rev-vdW-DF2 run on hydrogen adatom on hydrogen-precovered molybdenum (321) (13.5 × 10¹⁴ preadsorbed atoms/cm²), 1.11 nm² cell finished: net QTAIM charge on the adsorbate = -0.41 e, work function change upon adsorption, ΔΦ = -0.02 eV, highest harmonic vibrational frequency of the adsorbate = 1204 cm⁻¹
rev-vdW-DF2 run on Zn(C2H5) on the (0001) surface of ruthenium precovered with 11.8 oxygen atoms per nm², 1.02 nm² cell finished: net QTAIM charge on the adsorbate = 0.52 e, work function change upon adsorption, ΔΦ = -0.68 eV, highest harmonic vibrational frequency of the adsorbate = 3021 cm⁻¹